Calculated properties

rhombohedral Ge2STe in #160, at 6 GPa by r2SCAN+rVV10 → theoretical minimum direct energy gap 0.153 eV
tetragonal TiTaSi in #139 by PBEsol+DMFT → highest long-lived on-site d-electron moment in the paramagnetic (PM) phase 0.093 Bohr magnetons, maximum short-time (τ = 0) d-shell moment 1.621 Bohr magnetons, quasiparticle mass enhancement 1.097